We ran DFT (r2SCAN) on the neutral point defect V(Au) in AuBa2Sr (#123) (32-site supercell) and found that its average nearest-neighbor outward relaxation at the defect site is 0.071 Å and its maximum host-atom displacement is 0.072 Å.
When a (11-20) film of CMo2Ta (film thickness ~8 Å, plane indexed on the ordered lattice, W replacing the outermost Mo atoms) is calculated with hybrid DFT (HSE06), the DOS within ~0.2 eV of EF is 0.530 states/eV per atom.
We ran DFT (r2SCAN) on AsGa4NP2 (#8) and found that its closest atom–atom distance is 1.971 Å.
When the (110) surface of HgZnSe2 (I-42d) (8.3 Å film) is calculated with DFT (LDA), the IP is 5.7 eV.
We ran optB88-vdW on the point defect Ta(Hf) (site 2 of 2) in Hf2N4VZr (#160) (substitution level 1/8) (remark: doubtful: it includes the strain energy of another functional's geometry) and found that its substitution energy E_sub is 1.3 eV.
We ran SevenNet-0 (machine-learned potential) on the neutral point defect V(O) in OY3Zr (#221) (40-atom supercell, elemental reference states) and found that its defect formation enthalpy ΔHf is 6.2 eV.
When MnNi2 (#141) is calculated with PBEsol+SOC, the DOS within ~0.4 eV of EF is 0.988 states/eV per atom, the maximum atom-resolved spin moment is 3.106 Bohr magnetons and the magnitude of the largest atomic orbital magnetic moment is 0.027 Bohr magnetons.
We ran DFT (r2SCAN) on a (100)-oriented Ni4Pd3Pt surface (#139) (9.4 Å slab) and found that its calculated band gap is 0.0 eV.
We ran DFT (PBEsol) on LiCu2AgCl4 (I-4) and found that its ΔHf is -0.8 eV atom⁻¹.
When the neutral point defect V(O) (site 2 of 2) in NiO6Pb2Pt (#146) (40-site supercell) is calculated with DFT (r2SCAN) (remark: not the ground state), the average nearest-neighbor outward relaxation at the defect site is 0.035 Å and the maximum host-atom displacement is 0.472 Å.
We ran DFT (r2SCAN) on the neutral point defect V(Nb) in Nb2O7Sr3 (#139) (24-site supercell) and found that its average nearest-neighbor outward relaxation at the defect site is 0.130 Å and its maximum host-atom displacement is 0.376 Å.
We ran DFT (LDA) on a (100)-oriented FePtRh2 surface (#119) (7.6 Å slab) and found that its DOS within ~0.2 eV of EF is 1.429 states/eV per atom, its DOS spin polarization near EF is -4.92 % and its maximum atom-resolved spin moment is 3.034 Bohr magnetons.